{"compound": "the reaction Si2Cl6* → 2 SiCl3* on Si-terminated NbSi2(10-12) precovered with 6.5 CH3 per nm²", "system": "1.53 nm² cell", "method": "optB88-vdW//rev-vdW-DF2", "remark": "the same calculation in rev-vdW-DF2 missed its lab check on clean surfaces' barriers; the surface itself rearranges; the layer rearranges into a higher form than its reference, and a lower one may exist; may include a further rebuilding of the surface; further bonds break past the saddle", "forward activation barrier from the adsorbed reactant [eV]": 1.72}
{"compound": "the gas-phase protolysis SiClI(CH3)2 + HI → SiClI2CH3 + CH4", "method": "ωB97M-V//ωB97X-D3(BJ)", "remark": "this method missed its lab check on activation energies", "Δ‡H at 298 K (singlet PES, referenced to separated reactants) [kJ mol⁻¹]": 184.7}
{"compound": "Ta on Hf's site near the interface of monoclinic HfO2(001) on amorphous SiO2", "system": "1.0 Å into the monoclinic HfO2 from interface 2, at a site bonded to 7 O, Fermi level at the VBM of monoclinic HfO2, against bcc Ta and hcp Hf", "method": "r2SCAN", "remark": "one site in one model; not checked against measurements", "formation energy, charge state +1 [eV]": -0.65, "formation energy, charge state 0 [eV]": 3.47, "formation energy, charge state -1 [eV]": 8.27}
{"compound": "HZO (HfZrO₄)", "space_group": "Pc", "system": "C-for-O substitution adjacent to a W-for-Hf substitution, ordered alloy, lowest-energy configuration for each charge state", "method": "HSE06", "remark": "the supercell may bias an open shell's anisotropy; not checked against measurements", "lowest eigenvalue of the elastic dipole tensor in charge state -1, with the Fermi level at the VBM (positive for lattice expansion) [eV]": 0.4, "middle principal elastic dipole moment at charge -1, Fermi level at VBM (sign convention: positive expands the crystal) [eV]": 5.8, "maximum eigenvalue of the elastic dipole tensor P_ij for q = -1 and E_F = E_VBM (positive = expansive) [eV]": 9.9}